DFT results

crystal; symmetry; system; experiment; functional; remark; result
indium nitride; F-43m, cubic; temp. 300 K; InN (P63mc): thermal conductivity = 1.2 W/(cm K); DFT (r2SCAN); -; "lattice thermal conductivity 120 W/(m K); isotopically pure lattice thermal conductivity 120 W/(m K); lattice thermal conductivity in 100 nm grains 39 W/(m K); lattice thermal diffusivity 58 mm²/s; isochoric heat capacity 2.07 MJ/(m³ K); heat capacity weighted anharmonic linewidth percent of frequency 0.21"
skutterudite cobalt triarsenide; Im-3, cubic; -; -; r2SCAN + spin-orbit coupling; The undoped crystal's own electrons and holes change the coefficient by 10 μV/K or more up to 10¹⁹ per cm³ at 600 K and up to 10¹⁹ at 900 K, and the second set's often at heavier doping and lower temperature too. Those values hang on the gap, and on giving electrons and holes the same relaxation time. r2SCAN usually makes a gap too narrow. HSE06 gives these bands a gap of 0.58 eV; "undoped Seebeck coefficient (300 K) 193 μV/K; undoped Seebeck coefficient (600 K) 99 μV/K; undoped Seebeck coefficient (900 K) 76 μV/K"
K2BaCr2O8; R-3m, rhombohedral; holes; -; HSE06 + spin-orbit coupling; -; "highest power factor over relaxation time (300 K) 7.8 ×10¹⁰ W/(m K² s); highest power factor over relaxation time (600 K) 16 ×10¹⁰ W/(m K² s); highest power factor over relaxation time (900 K) 19 ×10¹⁰ W/(m K² s)"
pyrochlore dysprosium titanate; -; -; -; DFT (r2SCAN); -; highest polar longitudinal frequency 723 cm-1
Sr2FeRuO6; C2/m, monoclinic; -; -; r2SCAN+U and HSE06; -; "strongest infrared line 236 cm-1; strongest infrared line's intensity 2480 km/mol; total infrared intensity 15992 km/mol; highest polar longitudinal frequency 759 cm-1"
ZrTi2Ni4As4; Pm, monoclinic; -; -; r2SCAN + spin-orbit coupling; The undoped crystal's own electrons and holes change the coefficient by 10 μV/K or more up to 10²¹ per cm³ at 300 K, up to 10²¹ at 600 K and up to 10²¹ at 900 K, and the second set's often at heavier doping and lower temperature too. Those values, of which some even have their sign reversed, hang on the overlap, and on giving electrons and holes the same relaxation time. r2SCAN can close a real gap. HSE06 gives these bands no gap; "undoped Seebeck coefficient (300 K) -2 μV/K; undoped Seebeck coefficient (600 K) -2 μV/K; undoped Seebeck coefficient (900 K) -2 μV/K"
SnTaO3; C2, monoclinic; holes; -; HSE06 + spin-orbit coupling; -; "Seebeck coefficient at 900 K (doping 1e+18 per cm³) -79 μV/K; Seebeck coefficient at 900 K (doping 1e+19 per cm³) -56 μV/K; Seebeck coefficient at 900 K (doping 1e+20 per cm³) 97 μV/K; Seebeck coefficient at 900 K (doping 1e+21 per cm³) 74 μV/K"
ytterbium oxysulfide; P-3m1, trigonal; -; -; DFT (r2SCAN); -; "nearest neighbours (Yb–O) 2.23 Å; nearest neighbours (Yb–S) 2.82 Å"